Computed values

HSE06 gives Sc4Ag2MgCu [Amm2] (1 + 1 superlattice) (remark: doubtful: it includes the strain energy of another functional's geometry) a ΔE_f of -0.20 eV per atom.

r2SCAN gives SrCdSb2 [P4/nmm] a ΔE_f of -0.69 eV per atom.

HSE06 gives ordered Ta0.5Nb0.5 [R-3m] a ΔE_f of 0.05 eV per atom.

optB88-vdW predicts that PdAl [Pnma] (remark: doubtful: it includes the strain energy of another functional's geometry) has a ΔE_f of -0.76 eV per atom. Experimentally, PdAl (phase not stated) has a formation enthalpy of -39 kcal/mol, or -0.846 eV/atom (298 K).

LDA gives MgZnPd6Cu4 [P-3m1] (1 + 1 superlattice) (remark: doubtful: it includes the strain energy of another functional's geometry) a ΔE_f of -0.32 eV per atom.

HSE06 predicts that ordered In0.25Ga0.25Al0.5Sb0.5As0.5 [P2] (superlattice with a 1 + 1 repeat) (remark: doubtful: it includes the strain energy of another functional's geometry) has a ΔE_f of 0.00 eV per atom.

MACE-MPA-0+D3(BJ) (machine-learned potential) gives ThSnS3 [P21/m] a ΔE_f of -1.48 eV per atom.

MS0 predicts that HfTiZnN [P2/c] (superlattice with a 2 + 2 repeat) (remark: doubtful: it includes the strain energy of another functional's geometry) has a ΔE_f of -1.03 eV per atom.

HSE06 predicts that LaNiGe2 [Cmcm] has a ΔE_f of -0.85 eV per atom.

rSCAN predicts that Sc3InSe3S3 [R3] (superlattice with a 1 + 1 repeat) (remark: doubtful: it includes the strain energy of another functional's geometry) has a ΔE_f of -1.70 eV per atom.

SCAN gives HfInN2 [P4/mmm] (superlattice with a 1 + 1 repeat) a ΔE_f of -0.73 eV per atom.

r2SCAN predicts that Ti6HfAl [P-3m1] (superlattice with a 2 + 2 repeat) has a ΔE_f of -0.12 eV per atom.

SOGGA gives SnTe2 [P63mc] a ΔE_f of -0.14 eV per atom.

PET-MAD-S 1.6 (machine-learned potential) gives β-TiCu3 a ΔE_f of -0.11 eV per atom.

HSE06 predicts that MnCoFe2Al8 [P4/mmm] (2 + 2 superlattice) (remark: doubtful) has a ΔE_f of -0.10 eV per atom.

LDA gives Ir2GaGe [Pmc21] (superlattice with a 1 + 1 repeat) (remark: doubtful: it includes the strain energy of another functional's geometry) a ΔE_f of -0.30 eV per atom.